{"formula": "CsMnF4", "sg": "P4/n, #85", "case": "neutral vacancy on the F sublattice (V_F) (3-fold site), 24-atom cell, from the pure elements", "xc": "DFT (PBEsol)", "ΔE_f [eV]": 3.63}
{"formula": "Y2HfP3", "sg": "I4/mmm", "case": "neutral Hf vacancy, 30-atom cell, from the pure elements", "xc": "TPSS", "remark": "doubtful: it includes the strain energy of another functional's geometry", "ΔE_f [eV]": 3.64}
{"formula": "RaAg2SnSe4", "sg": "I222, #23", "case": "neutral Se on the Sn site (Se_Sn), 32-atom cell, from the pure elements", "xc": "DFT (PBEsol)", "ΔE_f [eV]": 2.22}
{"formula": "Mg3CdZn3O7", "sg": "Cm, #8", "case": "neutral vacancy on the Zn sublattice (V_Zn) (site 1 of 3), 28-atom cell, from the pure elements", "xc": "DFT (PBEsol)", "ΔE_f [eV]": 6.01}
{"formula": "Y3Fe2Co6Ni", "sg": "C2/m, #12", "case": "neutral Y on the Co site (Y_Co), 36-atom cell, from the pure elements", "xc": "r2SCAN meta-GGA", "ΔE_f [eV]": 2.35}
{"formula": "B7P4AsSb2", "sg": "Cm, #8", "case": "neutral vacancy on the B sublattice (V_B) (site 3 of 7), 42-atom cell, from the pure elements", "xc": "SevenNet-l3i5 (machine-learned potential)", "ΔE_f [eV]": 1.27}
{"formula": "Ca2SbAt", "sg": "R-3m, #166", "case": "neutral vacancy on the At sublattice (V_At), 28-atom cell, from the pure elements", "xc": "HSE06 hybrid DFT", "remark": "doubtful: it includes the strain energy of another functional's geometry", "ΔE_f [eV]": 3.85}
{"formula": "CuS2", "sg": "R-3m", "case": "neutral Cu vacancy, 24-atom cell, Cu-rich", "xc": "DFT (PBEsol)", "ΔE_f [eV]": 0.71}
{"formula": "Zn6S3SeTe2", "sg": "Cm, #8", "case": "neutral vacancy on the S sublattice (V_S) (site 1 of 3), 24-atom cell, from the pure elements", "xc": "r2SCAN meta-GGA", "ΔE_f [eV]": 3.87}
{"formula": "MnIrCoAl", "sg": "F-43m, #216", "case": "neutral vacancy on the Al sublattice (V_Al), 32-atom cell, from the pure elements", "xc": "DFT (PBEsol)", "ΔE_f [eV]": 4.10}
{"formula": "InAl5P3As3", "sg": "P3m1, #156", "case": "neutral vacancy on the P sublattice (V_P) (site 2 of 3), 36-atom cell, from the pure elements", "xc": "BEEF-vdW", "remark": "doubtful: it includes the strain energy of another functional's geometry", "ΔE_f [eV]": 1.95}
{"formula": "WTi8CrC10", "sg": "C2/m, #12", "case": "neutral vacancy on the Ti sublattice (V_Ti) (site 2 of 4), 40-atom cell, from the pure elements", "xc": "r²SCAN+rVV10", "remark": "doubtful: it includes the strain energy of another functional's geometry", "ΔE_f [eV]": 9.30}
{"formula": "Ca6Sn2O", "sg": "P-3m1, #164", "case": "neutral Sn on the Ca site (Sn_Ca), 27-atom cell, from the pure elements", "xc": "rev-vdW-DF2", "ΔE_f [eV]": 0.33}
{"formula": "HgZn3S3Se", "sg": "R3m", "case": "neutral Se vacancy (next to 4 Zn), 48-atom cell, from the pure elements", "xc": "DFT (PBEsol)", "ΔE_f [eV]": 3.48}
{"formula": "CoNiInSb", "sg": "Pmma, #51", "case": "neutral In on the Sb site (In_Sb), 32-atom cell, from the pure elements", "xc": "HSE06 hybrid DFT", "remark": "doubtful: it includes the strain energy of another functional's geometry", "ΔE_f [eV]": 0.41}
{"formula": "La5Y3S8", "sg": "R-3m, #166", "case": "neutral Y on the La site (Y_La) (site 1 of 3), 32-atom cell, from the pure elements", "xc": "PET-MAD-S 1.6 (machine-learned potential)", "ΔE_f [eV]": 0.17}
{"formula": "Y8CoIn3", "sg": "P63mc, #186", "case": "neutral vacancy on the Y sublattice (V_Y) (site 2 of 4), 24-atom cell, from the pure elements", "xc": "HSE06 hybrid DFT", "remark": "doubtful: it includes the strain energy of another functional's geometry", "ΔE_f [eV]": 2.44}
{"formula": "KNa2SbCl6", "sg": "R3, #146", "case": "neutral vacancy on the Cl sublattice (V_Cl) (4-fold site), 30-atom cell, from the pure elements", "xc": "r2SCAN meta-GGA", "remark": "doubtful: it includes the strain energy of another functional's geometry", "ΔE_f [eV]": 2.80}
{"formula": "NpAu2Si2", "sg": "I4/mmm, #139", "case": "neutral Au on the Si site (Au_Si), 25-atom cell, from the pure elements", "xc": "HSE06 hybrid DFT", "remark": "doubtful: it includes the strain energy of another functional's geometry", "ΔE_f [eV]": 0.67}
{"formula": "ordered In0.125Ga0.875As", "sg": "Pm, #6", "case": "neutral H at an interstitial site (H_i), 32-atom cell, from the pure elements", "xc": "vdW-DF-cx", "remark": "doubtful: it includes the strain energy of another functional's geometry", "ΔE_f [eV]": 1.73}
{"formula": "Mg2Ir5CoB2", "sg": "P4/mbm", "case": "neutral Ir vacancy (4-fold site), 40-atom cell, from the pure elements", "xc": "r2SCAN meta-GGA", "ΔE_f [eV]": 2.10}
{"formula": "V2NiAu", "sg": "P4/mmm, #123", "case": "neutral vacancy on the Au sublattice (v_Au), 32-atom cell, from the pure elements", "xc": "DFT (PBEsol)", "ΔE_f [eV]": 2.73}
{"formula": "Y4PtSe2S", "sg": "P2/m", "case": "neutral Pt vacancy, 32-atom cell, from the pure elements", "xc": "DFT-LDA", "remark": "doubtful: it includes the strain energy of another functional's geometry", "ΔE_f [eV]": 2.71}
{"formula": "Y3SeS2", "sg": "P-3m1", "case": "neutral Y vacancy (next to 3 S and 3 Se), 24-atom cell, from the pure elements", "xc": "r2SCAN meta-GGA", "remark": "doubtful", "ΔE_f [eV]": 0.68}